Relaxed structures from a DFT study of an adatom of In on free-standing monolayer 1T-SnS2

They can include metastable forms and reference structures, such as a clean host or a free molecule. Learned potentials proposed many of the starting structures, and made any amorphous part.

A slab (InS72Sn36, charge +1), relaxed in HSE06:
109
Lattice="21.9573 0 0 -10.9787 19.0156 0 0 0 19" pbc="T T F"
S 3.678 4.239 6.942
S 14.62 4.236 6.947
S 9.146 13.711 6.946
S 1.827 1.073 6.961
S 5.491 1.056 6.96
S 9.152 1.053 6.966
S 12.81 1.055 6.972
S 16.467 1.072 6.972
S 20.124 1.057 6.959
S 0.01 4.219 6.968
S 7.325 4.227 6.951
S 10.976 4.225 6.954
S 18.284 4.218 6.97
S -1.831 7.39 6.981
S 1.828 7.398 6.973
S 5.49 7.401 6.957
S 9.149 7.396 6.95
S 12.808 7.398 6.953
S 16.47 7.394 6.969
S -3.656 10.563 6.981
S -0.001 10.565 6.988
S 3.656 10.568 6.979
S 7.315 10.562 6.96
S 10.981 10.56 6.953
S 14.642 10.564 6.965
S -5.486 13.733 6.975
S -1.827 13.733 6.988
S 1.829 13.736 6.991
S 5.486 13.735 6.978
S 12.808 13.733 6.962
S -7.325 16.905 6.967
S -3.658 16.9 6.975
S 0.004 16.901 6.984
S 3.665 16.906 6.986
S 7.329 16.896 6.972
S 10.962 16.896 6.963
Sn 3.673 -0.001 8.411
Sn 7.324 -0.001 8.417
Sn 10.974 -0.001 8.426
Sn 14.623 0 8.428
Sn -1.831 3.187 8.378
Sn 1.879 3.198 8.382
Sn 5.507 3.173 8.402
Sn 9.149 3.171 8.408
Sn 12.791 3.174 8.41
Sn 16.42 3.197 8.391
Sn 7.323 6.341 8.403
Sn 10.975 6.341 8.403
Sn -3.666 6.352 8.424
Sn 0.006 6.351 8.424
Sn 3.672 6.352 8.41
Sn 14.626 6.352 8.409
Sn -5.491 9.513 8.423
Sn -1.83 9.514 8.435
Sn 1.831 9.513 8.432
Sn 5.49 9.507 8.418
Sn 9.149 9.503 8.405
Sn 12.807 9.507 8.408
Sn -7.315 12.674 8.417
Sn -3.658 12.678 8.433
Sn -0.002 12.679 8.442
Sn 3.656 12.674 8.435
Sn 7.314 12.66 8.414
Sn 10.984 12.66 8.405
Sn -9.14 15.834 8.413
Sn -5.485 15.844 8.422
Sn -1.83 15.845 8.435
Sn 1.825 15.844 8.439
Sn 5.481 15.835 8.431
Sn 9.149 15.791 8.387
Sn -10.964 19.006 8.372
Sn 7.303 19.007 8.38
S -0.02 2.099 9.863
S 3.654 2.119 9.852
S 7.318 2.115 9.862
S 10.978 2.117 9.867
S 14.643 2.122 9.865
S 18.318 2.101 9.869
S -1.831 5.263 9.862
S 1.833 5.27 9.859
S 5.491 5.28 9.854
S 9.15 5.283 9.855
S 12.807 5.283 9.857
S 16.463 5.274 9.863
S -3.663 8.448 9.881
S -0.001 8.445 9.883
S 3.662 8.448 9.873
S 7.322 8.449 9.859
S 10.979 8.45 9.856
S 14.636 8.451 9.866
S -5.493 11.62 9.877
S -1.833 11.62 9.89
S 1.83 11.619 9.89
S 5.494 11.619 9.876
S 9.152 11.619 9.858
S 12.807 11.62 9.863
S -7.323 14.791 9.87
S -3.664 14.792 9.882
S -0.002 14.793 9.892
S 3.663 14.793 9.888
S 7.332 14.792 9.865
S 10.972 14.792 9.856
S -9.164 17.968 9.851
S -5.494 17.962 9.869
S -1.833 17.963 9.878
S 1.831 17.965 9.884
S 5.507 17.972 9.866
S 9.151 17.984 9.866
In 20.14 1.057 12.058

A slab (InS72Sn36, charge +1), relaxed in HSE06:
109
Lattice="21.9573 0 0 -10.9787 19.0156 0 0 0 19" pbc="T T F"
S 1.854 1.072 6.927
S 5.506 1.064 6.944
S 20.1 1.073 6.934
S 3.672 4.236 6.947
S 7.329 4.231 6.944
S 9.15 7.395 6.947
S 10.98 10.554 6.946
S 9.147 13.717 6.949
S 12.81 13.716 6.945
S 10.977 16.875 6.927
S 9.155 1.052 6.961
S 12.808 1.053 6.967
S 16.452 1.065 6.958
S -0.003 4.212 6.984
S 10.982 4.224 6.95
S 14.633 4.23 6.956
S 18.283 4.235 6.959
S -1.828 7.393 6.987
S 1.824 7.394 6.982
S 5.487 7.4 6.961
S 12.813 7.394 6.951
S 16.472 7.398 6.969
S -3.654 10.565 6.985
S 0 10.565 6.995
S 3.654 10.568 6.985
S 7.314 10.564 6.962
S 14.646 10.561 6.962
S -5.487 13.736 6.976
S -1.827 13.732 6.991
S 1.829 13.734 6.995
S 5.487 13.739 6.983
S -7.332 16.909 6.975
S -3.66 16.9 6.976
S 0.003 16.898 6.984
S 3.663 16.902 6.986
S 7.33 16.912 6.984
Sn 0 0 8.273
Sn 3.695 0.019 8.384
Sn 7.334 0.001 8.412
Sn 10.979 0 8.422
Sn 14.624 0.002 8.424
Sn 18.262 0.019 8.394
Sn 1.864 3.191 8.388
Sn 5.514 3.183 8.393
Sn 9.156 3.172 8.402
Sn 12.802 3.172 8.409
Sn 16.445 3.183 8.408
Sn 20.094 3.192 8.397
Sn 0 6.349 8.436
Sn 7.326 6.343 8.401
Sn 10.98 6.338 8.4
Sn 14.633 6.343 8.41
Sn -3.668 6.351 8.426
Sn 3.668 6.35 8.416
Sn -5.489 9.508 8.424
Sn -1.83 9.512 8.441
Sn 1.83 9.512 8.44
Sn 5.49 9.508 8.421
Sn 9.149 9.5 8.402
Sn 12.81 9.5 8.404
Sn 10.98 12.649 8.395
Sn -7.312 12.664 8.414
Sn -3.656 12.676 8.436
Sn 0 12.678 8.448
Sn 3.656 12.676 8.44
Sn 7.314 12.664 8.417
Sn -5.48 15.841 8.426
Sn -1.826 15.845 8.435
Sn 1.827 15.845 8.441
Sn 5.481 15.842 8.437
Sn 9.148 15.807 8.389
Sn 12.812 15.805 8.384
S 0.004 2.067 9.832
S 3.659 2.111 9.843
S 10.982 14.793 9.844
S -9.184 17.98 9.826
S 9.189 17.979 9.832
S 7.318 2.117 9.853
S 10.977 2.117 9.863
S 14.638 2.118 9.866
S 18.301 2.111 9.856
S -1.832 5.268 9.874
S 1.835 5.266 9.867
S 5.494 5.277 9.854
S 9.15 5.282 9.851
S 12.806 5.283 9.857
S 16.464 5.28 9.867
S -3.663 8.45 9.884
S 0.001 8.447 9.893
S 3.665 8.446 9.879
S 7.324 8.448 9.86
S 10.979 8.45 9.852
S 14.634 8.451 9.865
S -5.495 11.622 9.878
S -1.833 11.621 9.895
S 1.832 11.62 9.896
S 5.496 11.619 9.879
S 9.155 11.619 9.856
S 12.805 11.62 9.855
S -7.332 14.795 9.861
S -3.665 14.794 9.885
S -0.002 14.794 9.895
S 3.663 14.793 9.893
S 7.336 14.794 9.867
S -5.5 17.969 9.859
S -1.833 17.965 9.876
S 1.83 17.965 9.883
S 5.502 17.97 9.873
In -10.963 19.008 12.073

A slab (InS72Sn36, net moment 1 μB), relaxed in HSE06:
109
Lattice="21.9573 0 0 -10.9787 19.0156 0 0 0 19" pbc="T T F"
S 9.148 1.049 6.998
S 1.833 1.053 6.993
S 5.49 1.058 7
S 12.806 1.059 6.998
S 16.465 1.054 6.991
S 20.128 1.058 6.988
S -0.002 4.231 6.994
S 3.687 4.242 6.982
S 7.317 4.229 6.994
S 10.979 4.23 6.995
S 14.61 4.243 6.982
S 18.3 4.232 6.994
S -1.831 7.381 7.007
S 1.831 7.395 7.001
S 5.491 7.392 6.994
S 9.149 7.395 6.994
S 12.807 7.393 6.997
S 16.466 7.396 7.003
S -3.665 10.568 7.005
S 0.004 10.567 7.003
S 3.652 10.568 6.998
S 7.322 10.563 6.994
S 10.976 10.564 6.996
S 14.645 10.568 7.002
S -5.489 13.728 7.004
S -1.831 13.733 7.004
S 1.828 13.727 7.001
S 5.49 13.732 6.998
S 9.149 13.701 6.981
S 12.808 13.732 7.001
S -7.332 16.91 7.005
S -3.655 16.906 7.002
S -0.006 16.906 7.001
S 3.672 16.91 7.001
S 7.315 16.903 6.991
S 10.984 16.902 6.992
Sn 10.975 -0.001 8.45
Sn -1.83 3.19 8.405
Sn 1.875 3.196 8.423
Sn 5.503 3.172 8.447
Sn 9.149 3.17 8.449
Sn 12.794 3.172 8.447
Sn 16.422 3.196 8.423
Sn 7.322 6.341 8.447
Sn 10.975 6.341 8.448
Sn 3.668 6.35 8.447
Sn 14.629 6.35 8.45
Sn 5.489 9.508 8.448
Sn 9.148 9.504 8.447
Sn 3.656 12.675 8.449
Sn 7.313 12.664 8.446
Sn 10.984 12.664 8.448
Sn 9.149 15.794 8.422
Sn -10.961 19.005 8.404
Sn 7.301 19.006 8.403
Sn 3.671 0 8.453
Sn 7.322 -0.001 8.451
Sn 14.626 0 8.451
Sn -3.666 6.349 8.456
Sn 0.005 6.349 8.455
Sn -5.49 9.512 8.455
Sn -1.83 9.511 8.456
Sn 1.83 9.512 8.452
Sn 12.808 9.508 8.451
Sn -7.316 12.675 8.454
Sn -3.659 12.678 8.455
Sn -0.001 12.678 8.453
Sn -9.143 15.836 8.454
Sn -5.487 15.845 8.455
Sn -1.83 15.846 8.453
Sn 1.827 15.845 8.451
Sn 5.483 15.837 8.451
S -0.034 2.093 9.9
S 3.67 2.113 9.899
S 7.314 2.111 9.902
S 10.983 2.11 9.902
S 14.626 2.112 9.898
S 18.331 2.093 9.899
S -1.83 5.266 9.894
S 1.835 5.292 9.9
S 5.489 5.283 9.897
S 9.148 5.289 9.899
S 12.807 5.282 9.898
S 16.463 5.292 9.901
S -3.667 8.446 9.91
S 0.008 8.446 9.909
S 3.655 8.448 9.903
S 7.324 8.448 9.899
S 10.972 8.448 9.901
S 14.642 8.448 9.906
S -5.489 11.622 9.908
S -1.829 11.627 9.907
S 1.829 11.622 9.904
S 5.489 11.627 9.901
S 9.148 11.621 9.897
S 12.807 11.627 9.905
S -7.328 14.787 9.909
S -3.654 14.788 9.907
S -0.005 14.788 9.905
S 3.668 14.787 9.904
S 7.312 14.781 9.897
S 10.984 14.781 9.9
S -9.163 17.968 9.893
S -5.491 17.969 9.907
S -1.83 17.959 9.904
S 1.831 17.968 9.905
S 5.503 17.968 9.89
S 9.148 17.998 9.898
In 20.127 1.057 12.019

A slab (InS72Sn36, charge -1), relaxed in r2SCAN+rVV10:
109
Lattice="21.931 0 0 -10.9655 18.9928 0 0 0 19" pbc="T T F"
S 1.818 1.074 7.032
S 5.529 1.082 7.04
S 16.403 1.079 7.028
S 20.117 1.073 7.026
S 18.271 4.222 7.047
S 16.461 7.393 7.049
S 10.963 10.5 7.026
S 14.621 10.546 7.045
S 9.114 13.717 7.026
S 12.815 13.719 7.025
S -7.299 16.864 7.031
S 7.299 16.861 7.027
S 10.966 16.883 7.021
S 9.132 1.064 7.066
S 12.797 1.062 7.061
S 0.003 4.2 7.053
S 3.662 4.224 7.061
S 7.315 4.21 7.066
S 10.963 4.218 7.064
S 14.614 4.209 7.052
S -1.838 7.394 7.051
S 1.844 7.394 7.06
S 5.47 7.392 7.065
S 9.146 7.385 7.059
S 12.78 7.385 7.051
S -3.653 10.537 7.051
S 3.654 10.534 7.061
S 7.307 10.544 7.055
S 0.002 10.552 7.058
S -5.498 13.729 7.052
S -1.812 13.726 7.06
S 1.813 13.725 7.061
S 5.498 13.726 7.056
S -3.648 16.886 7.061
S -0.001 16.868 7.066
S 3.647 16.884 7.056
Sn 9.117 15.815 8.448
Sn 0 0.024 8.452
Sn 3.703 0.027 8.484
Sn 7.325 0.001 8.531
Sn 10.966 -0.001 8.538
Sn 14.607 0.001 8.523
Sn 18.228 0.027 8.475
Sn -1.833 3.175 8.514
Sn 1.834 3.175 8.523
Sn 5.491 3.177 8.531
Sn 9.141 3.167 8.539
Sn 12.791 3.167 8.531
Sn 16.44 3.176 8.515
Sn -3.655 6.334 8.517
Sn 0.001 6.332 8.524
Sn 3.656 6.334 8.533
Sn 7.31 6.331 8.537
Sn 10.966 6.327 8.53
Sn 14.621 6.331 8.523
Sn -5.479 9.494 8.516
Sn -1.826 9.497 8.52
Sn 1.827 9.496 8.528
Sn 5.48 9.494 8.53
Sn 9.132 9.483 8.52
Sn 12.799 9.484 8.513
Sn 10.965 12.607 8.474
Sn -7.305 12.652 8.513
Sn -3.654 12.661 8.523
Sn 0 12.661 8.528
Sn 3.654 12.661 8.528
Sn 7.305 12.651 8.52
Sn -9.117 15.815 8.45
Sn -5.471 15.828 8.522
Sn -1.824 15.826 8.533
Sn 1.825 15.825 8.532
Sn 5.471 15.827 8.52
S -0.001 2.09 9.97
S 3.659 2.132 9.99
S 7.31 2.11 10
S 10.969 2.127 10.006
S 14.626 2.112 9.989
S 18.272 2.134 9.979
S -1.844 5.263 9.99
S 1.84 5.263 9.999
S 5.471 5.267 10.005
S 9.154 5.27 10.005
S 12.783 5.27 9.997
S 16.462 5.268 9.989
S -3.654 8.442 9.987
S 3.654 8.443 10
S 10.969 8.445 9.987
S -0.002 8.455 9.994
S 7.314 8.459 10
S 14.621 8.457 9.988
S -5.501 11.598 9.989
S -1.817 11.597 9.994
S 1.815 11.599 9.998
S 5.502 11.6 9.998
S 9.123 11.592 9.982
S 12.812 11.591 9.977
S -7.328 14.781 9.969
S -3.659 14.789 9.999
S 0.001 14.769 10.001
S 3.659 14.791 9.999
S 7.33 14.783 9.97
S 10.966 14.822 9.964
S -9.182 17.911 9.967
S -5.462 17.929 9.99
S -1.841 17.93 10.006
S 1.844 17.931 10.002
S 5.464 17.931 9.983
S 9.182 17.912 9.965
In 10.963 16.88 11.979

A slab (InS72Sn36, charge -1), relaxed in r2SCAN+rVV10:
109
Lattice="21.931 0 0 -10.9655 18.9928 0 0 0 19" pbc="T T F"
S 1.831 1.091 6.999
S 20.098 1.093 7.003
S 10.965 16.841 7.016
S 5.532 1.08 7.052
S 9.132 1.063 7.09
S 12.801 1.063 7.092
S 16.4 1.08 7.058
S -0.002 4.187 7.082
S 3.681 4.237 7.065
S 7.324 4.212 7.089
S 10.967 4.224 7.102
S 14.609 4.212 7.092
S 18.254 4.235 7.071
S -1.844 7.391 7.1
S 1.845 7.392 7.097
S 5.473 7.396 7.1
S 9.154 7.391 7.106
S 12.778 7.391 7.107
S 16.459 7.395 7.103
S -3.654 10.53 7.104
S 0 10.547 7.104
S 3.655 10.531 7.103
S 7.31 10.542 7.102
S 10.965 10.516 7.096
S 14.621 10.541 7.102
S -5.498 13.721 7.092
S -1.812 13.72 7.097
S 1.813 13.72 7.097
S 5.497 13.722 7.093
S 9.118 13.695 7.064
S 12.812 13.695 7.064
S -7.319 16.849 7.066
S -3.652 16.881 7.085
S 0.001 16.863 7.093
S 3.654 16.881 7.088
S 7.317 16.852 7.07
Sn 0 0.005 8.348
Sn 3.693 0.023 8.489
Sn 18.238 0.021 8.496
Sn 1.865 3.183 8.507
Sn 5.502 3.174 8.544
Sn 16.429 3.174 8.549
Sn 20.068 3.181 8.516
Sn 9.134 15.784 8.502
Sn 12.796 15.785 8.501
Sn -3.644 18.991 8.55
Sn 9.143 3.164 8.566
Sn 12.789 3.164 8.568
Sn -3.66 6.335 8.566
Sn 0.001 6.329 8.566
Sn 3.661 6.336 8.563
Sn 7.315 6.331 8.572
Sn 10.966 6.328 8.579
Sn 14.618 6.331 8.575
Sn -5.482 9.493 8.574
Sn -1.826 9.494 8.571
Sn 1.827 9.494 8.571
Sn 5.482 9.494 8.573
Sn 9.137 9.49 8.574
Sn 12.794 9.49 8.575
Sn 10.965 12.639 8.551
Sn -7.305 12.651 8.559
Sn -3.653 12.66 8.565
Sn 0 12.66 8.568
Sn 3.653 12.66 8.566
Sn 7.304 12.65 8.559
Sn -5.477 15.826 8.552
Sn -1.826 15.825 8.56
Sn 1.826 15.825 8.562
Sn 5.477 15.825 8.556
Sn 0 18.99 8.562
Sn 3.645 18.991 8.553
S 9.195 17.95 9.949
S -9.196 17.951 9.947
S 0.003 2.052 9.961
S 3.65 2.131 9.994
S 7.305 2.106 10.021
S 10.966 2.123 10.038
S 14.625 2.105 10.026
S 18.282 2.131 10.001
S -1.846 5.242 10.024
S 1.85 5.241 10.021
S 5.468 5.259 10.029
S 9.152 5.264 10.043
S 12.779 5.263 10.044
S 16.464 5.26 10.033
S -3.652 8.436 10.041
S 0.001 8.449 10.041
S 3.654 8.435 10.04
S 10.966 8.441 10.044
S 7.311 8.456 10.044
S 14.621 8.457 10.045
S -5.5 11.601 10.038
S -1.814 11.598 10.038
S 1.815 11.597 10.038
S 5.5 11.601 10.039
S 9.122 11.602 10.033
S 12.809 11.602 10.032
S -7.327 14.782 10.01
S -3.66 14.792 10.03
S 0 14.771 10.032
S 3.66 14.791 10.033
S 7.326 14.781 10.012
S 10.966 14.811 9.994
S -5.474 17.936 10.007
S -1.845 17.93 10.029
S 1.845 17.93 10.031
S 5.474 17.935 10.012
In 10.969 18.915 12.001

A slab (InS72Sn36, charge -1, net moment 2 μB), relaxed in r2SCAN+rVV10:
109
Lattice="21.931 0 0 -10.9655 18.9928 0 0 0 19" pbc="T T F"
S 1.864 1.077 7.005
S 20.065 1.097 7.014
S 10.981 16.829 7.014
S 5.51 1.078 7.064
S 9.144 1.057 7.093
S 12.786 1.066 7.094
S 16.421 1.07 7.062
S -0.016 4.209 7.085
S 3.688 4.234 7.065
S 7.317 4.225 7.088
S 10.972 4.221 7.099
S 14.6 4.226 7.09
S 18.261 4.233 7.07
S -1.828 7.387 7.096
S 1.827 7.395 7.095
S 5.486 7.392 7.094
S 9.141 7.393 7.1
S 12.792 7.386 7.1
S 16.443 7.399 7.099
S -3.663 10.547 7.102
S 0.006 10.548 7.101
S 3.648 10.547 7.099
S 7.316 10.541 7.096
S 10.959 10.531 7.091
S 14.629 10.541 7.098
S -5.483 13.717 7.095
S -1.828 13.724 7.1
S 1.826 13.716 7.097
S 5.482 13.725 7.092
S 9.136 13.687 7.063
S 12.796 13.698 7.069
S -7.329 16.876 7.083
S -3.648 16.879 7.093
S -0.008 16.879 7.098
S 3.662 16.879 7.091
S 7.304 16.879 7.078
Sn 0.001 0.001 8.345
Sn 3.691 0.023 8.507
Sn 18.237 0.021 8.504
Sn 1.864 3.186 8.508
Sn 5.504 3.178 8.544
Sn 16.426 3.178 8.548
Sn 20.067 3.188 8.515
Sn 10.965 12.637 8.548
Sn 9.136 15.784 8.504
Sn 12.794 15.785 8.514
Sn 7.321 0 8.557
Sn 10.965 0 8.567
Sn 14.608 0.001 8.556
Sn 9.143 3.168 8.566
Sn 12.787 3.168 8.567
Sn -3.662 6.341 8.562
Sn 0.001 6.336 8.564
Sn 3.661 6.341 8.558
Sn 7.315 6.335 8.567
Sn 10.965 6.331 8.573
Sn 14.616 6.335 8.57
Sn -5.483 9.497 8.571
Sn -1.828 9.498 8.57
Sn 1.827 9.499 8.568
Sn 5.482 9.497 8.568
Sn 9.137 9.491 8.568
Sn 12.794 9.491 8.57
Sn -7.305 12.651 8.561
Sn -3.654 12.662 8.569
Sn -0.001 12.662 8.569
Sn 3.653 12.661 8.566
Sn 7.304 12.651 8.557
Sn -5.478 15.826 8.563
Sn -1.827 15.826 8.566
Sn 1.825 15.826 8.565
Sn 5.476 15.824 8.558
S -0.009 2.069 9.961
S 3.663 2.115 9.997
S 7.299 2.115 10.025
S 10.972 2.114 10.038
S 14.616 2.113 10.028
S 18.293 2.113 9.998
S -1.83 5.247 10.021
S 1.831 5.26 10.02
S 5.48 5.264 10.026
S 9.137 5.275 10.04
S 12.793 5.267 10.04
S 16.448 5.272 10.032
S -3.661 8.443 10.04
S 0.007 8.441 10.038
S 3.647 8.442 10.036
S 7.316 8.446 10.039
S 10.958 8.446 10.04
S 14.627 8.445 10.041
S -5.485 11.602 10.039
S -1.828 11.607 10.04
S 1.827 11.6 10.037
S 5.485 11.61 10.036
S 9.138 11.602 10.029
S 12.79 11.609 10.033
S -7.337 14.785 10.019
S -3.652 14.779 10.036
S -0.007 14.777 10.037
S 3.666 14.779 10.033
S 7.314 14.783 10.014
S 10.976 14.786 9.998
S -5.495 17.95 10.018
S -1.832 17.931 10.034
S 1.831 17.939 10.035
S 5.494 17.936 10.013
S -9.178 17.95 9.96
S 9.172 17.957 9.957
In 10.928 18.969 11.995

A slab (InS72Sn36, charge -1), relaxed in r2SCAN+rVV10:
109
Lattice="21.931 0 0 -10.9655 18.9928 0 0 0 19" pbc="T T F"
S 1.833 1.033 7.029
S 16.427 1.029 7.034
S 20.095 1.051 7.022
S -0.017 4.236 7.03
S 3.693 4.243 7.037
S 14.567 4.238 7.031
S 18.28 4.234 7.027
S 16.437 7.386 7.048
S 10.945 10.547 7.049
S 9.126 13.662 7.029
S 12.787 13.708 7.047
S 7.277 16.878 7.034
S 10.979 16.879 7.025
S 9.132 1.033 7.075
S 12.777 1.049 7.069
S 5.484 1.053 7.064
S 7.297 4.223 7.066
S 10.962 4.221 7.062
S -1.832 7.365 7.056
S 1.826 7.389 7.063
S 5.479 7.373 7.065
S 9.127 7.38 7.061
S 12.779 7.37 7.05
S 7.309 10.548 7.061
S -3.671 10.559 7.061
S 0.008 10.56 7.073
S 3.633 10.557 7.074
S 14.628 10.556 7.05
S -5.484 13.699 7.061
S -1.831 13.715 7.077
S 1.818 13.699 7.081
S 5.47 13.707 7.067
S -7.331 16.889 7.056
S -3.644 16.886 7.073
S -0.021 16.884 7.082
S 3.66 16.886 7.073
Sn -1.835 3.186 8.45
Sn -10.952 18.977 8.449
Sn 1.867 3.188 8.481
Sn 5.488 3.163 8.53
Sn 9.13 3.161 8.541
Sn 12.772 3.163 8.529
Sn 16.393 3.189 8.478
Sn -0.001 6.336 8.523
Sn 3.655 6.337 8.53
Sn 7.305 6.328 8.536
Sn 10.955 6.328 8.528
Sn 14.605 6.338 8.515
Sn 18.263 6.336 8.516
Sn -1.835 9.493 8.533
Sn 1.82 9.495 8.541
Sn 5.474 9.492 8.54
Sn 9.13 9.489 8.527
Sn 12.786 9.492 8.519
Sn 16.441 9.496 8.521
Sn 7.297 12.645 8.527
Sn 10.964 12.645 8.514
Sn -3.662 12.658 8.535
Sn -0.009 12.658 8.548
Sn 3.645 12.656 8.546
Sn 14.616 12.656 8.52
Sn -5.489 15.823 8.533
Sn -1.835 15.822 8.549
Sn 5.47 15.813 8.533
Sn 9.131 15.768 8.476
Sn 12.791 15.814 8.515
Sn -7.307 18.989 8.523
Sn -3.66 18.987 8.542
Sn -0.011 18.987 8.547
Sn 3.636 18.989 8.534
Sn 7.282 18.977 8.454
Sn 1.819 15.822 8.551
S -0.051 2.081 9.965
S 3.665 2.098 9.989
S 7.287 2.101 10.009
S 10.973 2.104 10.01
S 14.596 2.103 9.991
S 18.313 2.082 9.967
S -1.837 5.25 9.97
S 1.822 5.291 9.989
S 5.474 5.271 9.998
S 9.132 5.29 10.005
S 12.789 5.275 9.99
S 16.436 5.294 9.98
S -3.681 8.423 9.995
S 0.005 8.421 10.005
S 3.636 8.426 10.008
S 7.319 8.43 10.004
S 10.948 8.431 9.994
S 14.624 8.429 9.989
S -5.493 11.601 9.995
S -1.839 11.613 10.009
S 1.819 11.601 10.015
S 5.481 11.617 10.009
S 9.134 11.604 9.988
S 12.784 11.617 9.988
S -7.34 14.759 9.995
S -3.656 14.759 10.009
S -0.021 14.76 10.02
S 3.67 14.761 10.016
S 7.292 14.754 9.989
S 10.975 14.752 9.978
S -9.165 17.942 9.97
S -1.837 17.933 10.016
S 5.497 17.946 9.981
S -5.498 17.952 10.005
S 1.825 17.955 10.017
S 9.132 17.983 9.966
In 20.096 1.05 11.978

A slab (InS72Sn36, charge -1), relaxed in HSE06:
109
Lattice="21.9573 0 0 -10.9787 19.0156 0 0 0 19" pbc="T T F"
S 2.112 1.22 7.031
S 19.845 1.22 7.034
S 10.978 16.577 7.033
S 5.563 1.073 7.233
S 16.395 1.072 7.237
S -0.002 4.256 7.196
S 3.71 4.282 7.234
S 18.247 4.281 7.236
S 9.125 13.663 7.236
S 12.831 13.662 7.233
S -7.294 16.887 7.194
S 7.292 16.889 7.198
S 9.175 1.065 7.288
S 12.783 1.065 7.29
S 7.347 4.242 7.286
S 10.979 4.23 7.31
S 14.611 4.241 7.288
S -1.831 7.422 7.257
S 1.831 7.422 7.257
S 5.509 7.414 7.289
S 9.152 7.393 7.31
S 12.805 7.393 7.31
S 16.448 7.413 7.289
S 7.313 10.539 7.29
S 10.978 10.533 7.286
S 14.644 10.538 7.287
S -3.66 10.564 7.282
S 0 10.572 7.28
S 3.66 10.564 7.284
S -5.467 13.719 7.255
S -1.823 13.73 7.279
S 1.824 13.731 7.281
S 5.467 13.72 7.259
S -3.636 16.891 7.255
S 0 16.904 7.283
S 3.636 16.891 7.259
Sn 0 0 8.249
Sn 3.674 0.025 8.607
Sn 18.284 0.024 8.611
Sn 1.858 3.17 8.608
Sn 20.099 3.17 8.61
Sn 9.163 15.822 8.61
Sn 12.794 15.822 8.608
Sn 7.328 0.002 8.714
Sn 10.978 0.001 8.743
Sn 14.628 0.001 8.718
Sn 5.501 3.177 8.703
Sn 16.455 3.177 8.705
Sn -3.666 6.347 8.717
Sn 0 6.332 8.685
Sn 3.665 6.347 8.716
Sn -5.49 9.508 8.741
Sn -1.828 9.506 8.724
Sn 1.828 9.506 8.725
Sn 5.49 9.508 8.744
Sn -7.315 12.668 8.714
Sn -3.661 12.68 8.723
Sn 0 12.677 8.734
Sn 3.66 12.679 8.726
Sn 7.315 12.668 8.718
Sn 10.979 12.663 8.703
Sn -5.495 15.85 8.683
Sn -1.833 15.846 8.723
Sn 1.832 15.846 8.725
Sn 5.495 15.85 8.687
Sn 9.151 3.17 8.755
Sn 12.806 3.169 8.756
Sn 7.32 6.341 8.755
Sn 10.978 6.339 8.768
Sn 14.637 6.341 8.755
Sn 9.147 9.506 8.755
Sn 12.81 9.506 8.754
S 3.66 2.113 10.107
S 18.298 2.113 10.11
S 0 2.223 10.068
S -1.832 5.265 10.118
S 1.832 5.265 10.117
S -7.336 14.798 10.115
S 7.336 14.797 10.118
S 10.979 14.79 10.108
S -9.054 17.905 10.066
S 9.054 17.904 10.07
S -5.504 17.97 10.115
S 5.503 17.97 10.119
S 7.318 2.122 10.181
S 10.978 2.111 10.206
S 14.638 2.123 10.184
S 5.497 5.277 10.182
S 9.147 5.281 10.21
S 12.81 5.282 10.21
S 16.459 5.277 10.183
S 0 8.442 10.166
S -3.658 8.454 10.181
S 3.657 8.454 10.182
S 7.317 8.453 10.207
S 10.979 8.454 10.21
S 14.64 8.453 10.205
S -5.487 11.622 10.18
S -1.833 11.62 10.179
S 1.832 11.619 10.181
S 5.487 11.622 10.183
S 9.158 11.617 10.182
S 12.8 11.616 10.181
S -3.669 14.795 10.164
S -0.001 14.794 10.18
S 3.668 14.795 10.167
S -1.83 17.956 10.181
S 1.829 17.956 10.183
In 0.001 0.001 11.969
